Computed values

r2SCAN meta-GGA run on palladium germanide Pd₂Ge₃ (space group No. 62), (001) surface plane, slab thickness = 9.5 Å finished: work function = 4.62 eV
rev-vdW-DF2 run on (112̄0) HfZrAsP surface (space group No. 164), slab thickness = 9.2 Å finished: work function = 4.22 eV
HSE06 hybrid DFT run on (110) Sn₃AsTe₂ surface (space group No. 139), slab thickness = 9.1 Å finished: work function = 4.66 eV
optPBE-vdW run on NiAuSnBi (space group P3m1), (11-20) surface, 8.4 Å film finished: work function = 4.59 eV
r2SCAN meta-GGA run on Ru₄Ir₄Co intermetallic, (100)-oriented slab, ca. 8 Å thick, in the ordered crystal's own setting, outermost Ir sites occupied by Cu (remark: doubtful) finished: work function = 4.36 eV
DFT (PBEsol) run on Sc₃Ru₂Co intermetallic (space group No. 65), (010) surface plane, slab thickness = 6.6 Å finished: work function = 4.38 eV
DFT (PBEsol) run on calcium yttrium sulfide CaYS₂, (110)-oriented slab, slab thickness ca. 11 Å, Miller indices {100} in the underlying cubic lattice, Sr substitution at the outermost Ca positions (remark: doubtful) finished: work function = 1.90 eV
HSE06 hybrid DFT run on TiBi4 (space group C2/c), (001) surface, 4.5 Å film finished: work function = 4.00 eV
HSE06 hybrid DFT run on Zr₅AgIn₄ intermetallic (space group No. 123), (110) surface plane, slab thickness = 8.8 Å finished: work function = 3.89 eV
r2SCAN meta-GGA run on CrZrCN (space group R3m), (11-20) surface, 4.7 Å film (remark: not the ground state; doubtful) finished: work function = 3.41 eV
DFT (PBEsol) run on yttrium nickel zinc silicide YNiZnSi₂ (space group No. 119), (100) surface plane, slab thickness = 7.8 Å finished: work function = 4.25 eV
DFT (PBEsol) run on TiTe4, (110) film, about 14 Å thick, with Se for the outermost Te finished: work function = 4.66 eV